Si on B's site in cubic BAs [F-43m] (charge +1, no free-carrier scattering, 1e20 defects/cm³) was studied in r2SCAN + T-matrix and Boltzmann transport (remark: this method missed its lab check on dopants that give free carriers), where its lattice thermal conductivity κL at 300 K for a boundary mean free path of 20 nm equals 21.2 W/(m·K), its lattice thermal conductivity κL at 300 K for a boundary mean free path of 100 nm equals 69.4 W/(m·K) and its lattice thermal conductivity κL at 300 K for a boundary mean free path of 1000 nm equals 185 W/(m·K).
Ga substituting for C in 3C-SiC [No. 216] (defect charge +2, spin moment 3 μB, phonon-electron scattering not included) was studied in HSE06 (partly with r2SCAN force constants) + T-matrix and Boltzmann transport (remark: the same calculation in r2SCAN missed its lab check on dopants that give free carriers; the defect's scattering is probably a little low; leaves out scattering by the defect's spin or reorientation; may not be converged in the phonon mesh; rough, as it's largely extrapolated to long waves; from a small supercell, whose images affect the defect strongly), where its phonon thermal conductivity at 300 K and a defect density of 1 × 10²¹ cm⁻³ equals 75.6 W/(m·K).
B substituting for Zn in zinc-blende ZnSe [No. 216] (charge +1, defect conc. 1E20 cm-3, w/o free-carrier scattering) was studied in PBEsol (partly with r2SCAN force constants) + T-matrix and Boltzmann transport (remark: the same calculation in r2SCAN missed its lab check on dopants that give free carriers; the defect's scattering is probably a little low), where its lattice thermal conductivity κL at 300 K for a boundary mean free path of 20 nm equals 3.27 W/(m·K), its lattice thermal conductivity κL at 300 K for a boundary mean free path of 100 nm equals 6.23 W/(m·K) and its lattice thermal conductivity κL at 300 K for a boundary mean free path of 1000 nm equals 10.9 W/(m·K).
In substituting for Ga in alpha-Ga2O3 [No. 167] (neutral defect, directionally averaged) was studied in r2SCAN + T-matrix and Boltzmann transport (remark: this method missed its lab check), where its lattice thermal conductivity (LTC) with 1 × 10^17 defects/cm^3 at T = 300 K equals 16.3 W/(m·K), its 300 K lattice thermal conductivity at a defect density of 1E18 cm-3 equals 16.3 W/(m·K), its lattice thermal conductivity (LTC) with 1 × 10^19 defects/cm^3 at T = 300 K equals 16.2 W/(m·K), its lattice heat conductivity for 1 × 10²⁰ defects per cubic centimetre at 300 K equals 15.5 W/(m·K) and its phonon thermal conductivity at 300 K and a defect density of 1 × 10²¹ cm⁻³ equals 12.0 W/(m·K).